Computed values

compound & symmetry & system & functional & calculated smallest valence-to-conduction band gap at the same k-point [eV] & experimental value \\
\hline
Cu2O & Pn-3m & -1.5% uniaxial strain along [111] & r²SCAN & 0.812 & unstrained Cu2O (cubic, Pn-3m): band gap 2.17 eV (298 K) \\